Calculations on the etch step (*O)2SiF2 + CF4(g) → (*O)SiF3 + *OCF3 (CF4 breaking the Si-O back bond; once the site has reacted with 1 HF) on α-cristobalite SiO2(101) surface with 4.9 single silanols/nm² (1.63 nm² surface cell) with HSE06-D3(BJ)//r2SCAN+rVV10 (remark: r2SCAN+rVV10 missed its lab check on barriers) yield an activation barrier (from the adsorbed state) of 3.48 eV, a transition-state energy (relative to the separated reactants) of 3.32 eV, a reverse barrier of 2.93 eV and an overall barrier (largest rise from any state to a later one) of 3.48 eV.